ZrMo2O8, sheet, +0.5% biaxial strain in its plane by r2SCAN -> valence band maximum below the vacuum level 9.18 eV
WMoS4, sheet, +0.75% uniaxial strain in its plane, at right angles to a shortest lattice vector by PBE -> valence band maximum below the vacuum level 5.83 eV
Sc$_{2}$SnSe$_{4}$, 2D form by PBE (remark: doubtful) -> valence band maximum below the vacuum level 5.31 eV
ScTeCl, 2D form, +1% uniaxial strain along the shortest lattice vector by r2SCAN -> valence band maximum below the vacuum level 7.24 eV
NbAlAs$_{2}$Br$_{2}$, 2D form, in-plane ε$_{xx}$ = ε$_{yy}$ = +1.6% by PBE (remark: doubtful) -> valence band maximum below the vacuum level 5.64 eV
SnI2, sheet, on the lattice of PbI2 by LDA -> valence band maximum below the vacuum level 6.36 eV
PbO (plumbous oxide), 2D form by SCAN -> valence band maximum below the vacuum level 4.78 eV
BiSbSeTe$_{2}$, 2D form, +3% uniaxial strain along the shortest lattice vector by PBEsol -> valence band maximum below the vacuum level 5.23 eV
MoS$_{2}$ (moly disulfide), 2D form by rSCAN -> valence band maximum below the vacuum level 6.16 eV
SnSSe, sheet by PBE (remark: doubtful) -> valence band maximum below the vacuum level 5.99 eV
ordered In$_{0.5}$Ga$_{0.5}$S$_{0.5}$Se$_{0.5}$, 2D form by PBEsol (remark: doubtful) -> valence band maximum below the vacuum level 6.40 eV
ordered In$_{0.5}$Ga$_{0.5}$Se, 2D form by PBE0@PBE (remark: doubtful) -> valence band maximum below the vacuum level 6.80 eV
WS$_{2}$ (tungsten(IV) sulfide), 2D form by r2SCAN -> valence band maximum below the vacuum level 5.91 eV
CuF$_{2}$ (copper difluoride), 2D form, in-plane ε$_{xx}$ = ε$_{yy}$ = +1.2% by PBEsol+U -> valence band maximum below the vacuum level 8.79 eV
BP, sheet by r²SCAN+D3(BJ) -> valence band maximum below the vacuum level 5.25 eV
TiO$_{2}$ (titanium(IV) oxide), 2D form by TPSS -> valence band maximum below the vacuum level 8.37 eV
GeBiSbTe4, sheet by HSE06@PBE (remark: doubtful) -> valence band maximum below the vacuum level 5.42 eV
GaFeO$_{2}$Br$_{2}$, 2D form, lattice fixed to that of FeGaO$_{2}$Cl$_{2}$ by PBEsol (remark: doubtful) -> valence band maximum below the vacuum level 6.06 eV
GeBi$_{2}$Te$_{4}$, 2D form by PBE -> valence band maximum below the vacuum level 5.09 eV
MoSe$_{2}$ (molybdenum(IV) selenide), 2D form, lattice fixed to that of MoS$_{2}$ by PBE -> valence band maximum below the vacuum level 5.14 eV
BiPb$_{3}$Sb$_{5}$Te$_{12}$, 2D form by PBE0@PBE -> valence band maximum below the vacuum level 5.71 eV
SnMg$_{2}$Br$_{6}$, 2D form, in-plane ε$_{xx}$ = ε$_{yy}$ = -0.8% by r²SCAN+rVV10 -> valence band maximum below the vacuum level 6.38 eV
WSSe, 2D form, in-plane ε$_{xx}$ = ε$_{yy}$ = +2% by PBE+SOC (remark: doubtful) -> valence band maximum below the vacuum level 4.92 eV
NbOBrI, 2D form, in-plane ε$_{xx}$ = ε$_{yy}$ = +1.5% by PBE -> valence band maximum below the vacuum level 5.28 eV
ordered Mo$_{0.25}$W$_{0.75}$Te$_{2}$, 2D form by LDA+SOC -> valence band maximum below the vacuum level 4.79 eV
Al6Se5S, sheet by SCAN -> valence band maximum below the vacuum level 6.08 eV
BiSbTe$_{3}$, 2D form, in-plane ε$_{xx}$ = ε$_{yy}$ = +0.75% by PBEsol -> valence band maximum below the vacuum level 5.21 eV
WTe$_{2}$ (tungsten(IV) telluride), 2D form by r²SCAN+rVV10 -> valence band maximum below the vacuum level 4.88 eV
ordered W$_{0.5}$Mo$_{0.5}$Te$_{2}$, 2D form by PBEsol -> valence band maximum below the vacuum level 4.82 eV
ordered MgBr$_{1.5}$Cl$_{0.5}$, 2D form by rev-vdW-DF2 -> valence band maximum below the vacuum level 6.84 eV
TlBr (thallium monobromide), 2D form, in-plane ε$_{xx}$ = ε$_{yy}$ = +1.6% by HSE06@PBE -> valence band maximum below the vacuum level 6.21 eV
ScSb$_{3}$Se$_{2}$Te$_{4}$, 2D form, +1.2% in-plane uniaxial strain perpendicular to the shortest lattice vector by HSE06 (remark: doubtful) -> valence band maximum below the vacuum level 5.20 eV